We ran DFT-HSE06 on tetragonal La<sub>2</sub>Rh<sub>4</sub>PtBi<sub>3</sub> (space group P-4m2, no. 115) and found that its N(E) within ~0.2 eV of E<sub>F</sub> is 0.393 states/eV per atom.